Calculated properties

monoclinic K2 Ni3 O8 Te1 (P2₁/c, #14) | r²SCAN+U | formation energy -1.37 eV/atom
ZnMnO2 (I-42d) | r²SCAN+U | formation energy -1.82 eV/atom
Li2PdAs (F-43m) | DFT-r2SCAN | formation energy -0.68 eV/atom
LiZnBS3 (Cc) | DFT-r2SCAN | formation energy -0.88 eV/atom
rhombohedral Au1 In11 Rb8 (R3̄c, #167) | DFT-r2SCAN | formation energy -0.24 eV/atom
tetragonal Fe1 Pd2 (I4/mmm, #139) | DFT-r2SCAN | formation energy -0.16 eV/atom
Sc15Os5C19 (Cm) | r²SCAN+rVV10 | formation energy -0.54 eV/atom
sulvanite (Cu₃VS₄) | r²SCAN+rVV10 | formation energy -0.70 eV/atom
cubic Ni2 O4 Ti1 (Fd3̄m, #227) | r²SCAN+U+rVV10 | formation energy -2.11 eV/atom
orthorhombic Fe2 O3 Zn1 (F222, #22) | r²SCAN+U | formation energy -1.47 eV/atom
trigonal Al1 I3 La2 (P3̄m1, #164) | DFT-r2SCAN | formation energy -1.37 eV/atom
Pt3Hf4SnS16 (R-3m) | r²SCAN+rVV10 | formation energy -1.13 eV/atom
BS (R3m) | HSE06+D3 | formation energy -0.50 eV/atom
trigonal C17 Si16 (P31m, #157) | DFT-r2SCAN | formation energy -0.24 eV/atom
hexagonal Ag2 Li1 Pd2 (P6₃/mmc, #194) | DFT-PBEsol | formation energy -0.17 eV/atom
orthorhombic Al1 Au1 Ca1 (Pnma, #62) | DFT-r2SCAN | formation energy -0.75 eV/atom